First-principles data

Zr$_3$Al [No. 221], point defect $\mathrm{Al_{i}}$, in an open site, not as a dumbbell, lowest such form found by r²SCAN + dilute-defect thermodynamics (remark: not checked against measurements) → effective formation energy at 300 °C in the stoichiometric crystal 3.84 eV, effective formation energy at 300 °C with 0.2 at.% excess Al 3.20 eV, effective formation energy at 300 °C with 0.2 at.% excess Zr 4.49 eV
atomic H adsorbed on amorphous SiO2 with 4.1 Si-CH3 per nm², coverage 0.69 per nm² by ωB97M-V//r²SCAN+rVV10 (remark: not checked against measurements; one small patch, and a learned potential made the glass; at best metastable, as a reacted form is lower in r2SCAN+rVV10) → adsorption energy (negative if bound) 0.05 eV, ΔE$_{ads}$ relative to ½ H$_2$(g) 2.40 eV
anatase (TiO$_2$), $\mathrm{Al_{Ti}}$-$\mathrm{V_{O}}$, in its lowest form at each charge by hybrid DFT (HSE06) (remark: not checked against measurements) → (+2/+1) thermodynamic transition level above the valence band edge 0.62 eV, pressure coefficient of the energy separation from the VBM up to the (+2/+1) level -14 meV/GPa, pressure coefficient of the depth of the (+2/+1) charge transition level below the conduction band edge 13 meV/GPa
Al adatom on Al/Cu-terminated D513 Cu2Al3(10-10), ideal cut, lowest-energy termination by DFT (PBEsol) (remark: the same calculation in r2SCAN missed its lab check on pure metals' adatoms; this ideal face wouldn't be stable in equilibrium) → migration barrier along [010] 1.13 eV, E$_{m⊥}$, migration barrier perpendicular to the [010] direction 0.70 eV
gaseous CoF4⁺, septet, cation of: cobalt tetrafluoride by ωB97X-D3(BJ) (remark: a ground state's spin is unsure) → Hirshfeld partial charge on cobalt 0.86 e, minimum Hirshfeld charge on a single F atom -0.04 e, most positive F net atomic charge by Hirshfeld partitioning 0.24 e, integrated spin density on the Co atom (Hirshfeld partitioning) 3.33, least positive Hirshfeld spin population of any fluorine atom 0.54, highest Hirshfeld spin population among the fluorine atoms 1.04
non-crystalline In–Ga–Zn oxide with [In]:[Ga]:[Zn] = 3:1:2, O atom (neighbours Zn at 1.97 Å (which has 4 O), Zn at 2.02 Å (4 O), In at 2.08 Å (5 O), Zn at 2.10 Å (5 O); 2.47 Å from the defect) at an O vacancy (charge +2; the missing O was bonded to 2 In and 2 Zn; nearest metals Zn at 2.1 Å, In at 2.4 Å, In at 2.5 Å, Zn at 2.5 Å and In at 3.2 Å) by HSE06 ΔSCF on r²SCAN geometries (remark: not checked against measurements; a learned potential made the glass; without the cell's charged background, about 0.2 eV higher per unit of positive charge) → ΔE$_B$(O 1s) with respect to the pristine-film O average 0.45 eV
reaction TaCl$_2$Br$_2$(g) + e⁻ → TaCl$_2$Br⁺(g) + Br⁻(g) + e⁻ by ωB97M-V//ωB97X-D3(BJ) (remark: not checked against measurements) → 0 K thermochemical limit for the reaction 7.93 eV
single Ru atom adsorbed on the Cu(100) surface at 1/4 ML O coverage by r²SCAN+rVV10 (remark: not checked against measurements; the adatom is metastable, as it's lower once it enters or rearranges the surface; it may sink or react before it hops; a lower route may have been missed; functionals disagree on its spin; the added element's arrangement is assumed) → ΔE$_{hop}$, easy direction 0.894 eV